[optB88-vdW//r²SCAN+rVV10] pristine Ru(0001), reaction Ru(dmbd)(CO)3 → Ru(dmbd)(CO)2* + CO* (Ru(dmbd)(CO)3 = tricarbonyl(2,3-dimethylbutadiene)ruthenium) at a full inhibitor layer of butanal (bound by butanal → C4H7O* + ½ H2; 3.8 per nm²), 1.57 nm² cell (remark: not checked against measurements; the inhibitors move aside, over an unknown barrier): reaction energy (from the separated reactants to the adsorbed products) = -0.90 eV
[RPBE//rev-vdW-DF2] elementary step SiHBr2* + * → SiBr2* + H* on Mo(111) (remark: not checked against measurements): reaction energy (each species adsorbed separately) = -0.34 eV